Within GGA-PBEsol, orthorhombic ordered Hf0.25Zr0.75 (Pmm2) is found to have a ρ(300 K) of 49.2 micro-ohm cm.
Within r²SCAN, tetragonal ordered PdIn0.5Ga0.5 (P4/mmm) is found to have a ρ(300 K) of 16.5 micro-ohm cm.